Computed values

compound  symmetry  system  functional  remark  result  lab value
Co3Ru2  P4/mmm  -  DFT (r2SCAN)  -  bulk modulus 195 GPa  -
Sr2SnH8  C2/m  -  TASK  -  calculated band gap 3.52 eV  -
Rb2K2MgP2  R-3m  on the lattice of Rb2K2CdP2  DFT (PBEsol)  -  elastic constant C33 37.89 GPa; elastic constant C44 5.02 GPa; Poisson's ratio (Hill average) 0.307; longitudinal speed of sound in a polycrystal 3.496 km/s; transverse speed of sound in a polycrystal 1.847 km/s; elastic Debye temperature 184.2 K  -
Cd2ZnSSe2  Cmc21  ε = +2.4% along [100], all other strain components zero  DFT (PBEsol)  -  mean electron mass 0.08 electron masses  -
Sc3Pt4Zn2  C2/m  -  vdW-DF  -  density of states within about 0.2 eV of the Fermi level 0.485 states/eV per atom  -
BiInO3  Pna21  +1.6% strain applied along the [010] axis  hybrid DFT (HSE06)  -  calculated band gap 4.17 eV  -
Be2Zn2STe3  R3m  -  PET-OMat-S (machine-learned potential)  without LO-TO splitting  top optical phonon 563 cm⁻¹  -
BaCrO4  I41/a  -  DFT (PBEsol)  -  energy of formation -2.47 eV per atom  BaCrO4 (Pnma): formation enthalpy = -342.2 kcal/mol (298 K)
TiCoBi  F-43m  -  DFT (PBEsol)  -  elastic constant C44 48.40 GPa; Poisson's ratio (Hill average) 0.310; longitudinal speed of sound in a polycrystal 4.675 km/s; transverse speed of sound in a polycrystal 2.451 km/s; elastic Debye temperature 314.1 K  -
Cs2CaMg2Te4  C2/m  -  PET-OMat-S (machine-learned potential)  -  volume 39.2 Å³ per atom  -
Li2Au2SeS  C2/m  -  DFT (PBEsol)  -  calculated smallest direct gap 1.418 eV  -
PbFI  -  2D sheet  DFT (PBEsol)  -  calculated smallest direct gap 2.710 eV  -
Ta2CrCo  P4/mmm  -  hybrid DFT (HSE06)  without LO-TO splitting  top optical phonon 318 cm⁻¹  -
Sc2FeAl4Sn2  I4/mmm  -  DFT-LDA  -  volume 17.9 Å³ per atom  -
Sr3MoO6  P21/c  at 4 GPa  vdW-DF-cx  -  calculated band gap 2.29 eV  -
C3H6N8  P-1  at a pressure of 2 GPa  PET-OMAD-S+D3(BJ) (machine-learned potential)  -  lowest optical phonon at the zone centre (negative if imaginary) 69.80 cm⁻¹  -